DFT results

Formula & Space group & System & Functional & Magnetic moment [μB per atom] \\
\hline
monoclinic Sn2VS2Se4 & Cm, No. 8 & 2D sheet, 2L & HSE06+D3(BJ) & 0.11 \\